compound	case	theory	remark	result
β-Si$_3$N$_4$(0001) termination carrying 6.0 NH$_2$ + 6.0 NH per nm²	N atom (bonded to 2 C and Al; accepting an H bond from N; one of 3 alike) of intact adsorbed Al(NMe2)3, adsorbed at an areal density of 0.67/nm²	PBEsol ΔSCF on r2SCAN+rVV10 geometries	not checked against measurements	N 1s BE shift referenced to N with 2 C and one Al as bonded neighbours in Al(NMe2)3 vapour -2.21 eV
bare Mo(110) versus amorphous Al2O3 with 7.2 F per nm²	initial uptake of MoOCl4 with no inhibitor, gas-phase precursor at a pressure of 10 Pa	transition-state theory on optB88-vdW//r2SCAN+rVV10 (no better than guessing on published processes)	r2SCAN+rVV10 missed its lab check on sticking probabilities; first steps on ideal surfaces, not a film's selectivity; one patch of a glass that a learned potential made; the limits are for a further step that takes 1 s or no time; the slab has a lower form; this approach missed its lab check on selectivity; uptake on Mo(110) may be too high	lower limit of log10 of the uptake rate on Mo(110) over that on fluorinated Al2O3 (250 °C) 0.3; lower limit of log10 of the uptake rate on Mo(110) over that on fluorinated Al2O3 (400 °C) 1.2; lower limit of log10 of the uptake rate on Mo(110) over that on fluorinated Al2O3 (550 °C) 1.9; upper limit of log10 of the uptake rate on Mo(110) over that on fluorinated Al2O3 (250 °C) 9.3; upper limit of log10 of the uptake rate on Mo(110) over that on fluorinated Al2O3 (400 °C) 11.4; upper limit of log10 of the uptake rate on Mo(110) over that on fluorinated Al2O3 (550 °C) 12.7
rutile TiO$_2$	$\mathrm{V_{Ti}}$ center, charge state -4	r2SCAN meta-GGA	such values missed their lab check	average initial-state O 1s core-level shift (CLS, binding-energy scale) from pristine bulk for 4 atoms in the shell 2.1 Å from the defect center, lower in value of the shell's 2 environments -0.36 eV; initial-state ΔE$_B$(O 1s) w.r.t. perfect crystal (avg. of 2 atoms at r = 2.1 Å from defect center, higher-valued of 2 site types at this r) -0.08 eV
otherwise hydrogen-covered silicon (001)-(2×1) surface with SB steps in the rebonded configuration	reaction SiHCl3(g) → SiHCl2* + Cl* (dissociative adsorption; SiHCl2 goes to the Ge atom and Cl to the Si atom) at two neighbouring rebonded atoms at a step's foot (bare Si and bare Ge), cell cross-section 4.73 nm² parallel to the surface	rev-vdW-DF2//r2SCAN+rVV10	r2SCAN+rVV10 missed its lab check on barriers	E$_a$ (relative to the adsorbed state) 0.25 eV; apparent activation energy (TS relative to the separated reactants) -0.38 eV; reverse barrier height E$_b$,rev 1.89 eV; overall barrier height, largest energy difference between any state and a later, higher one 0.25 eV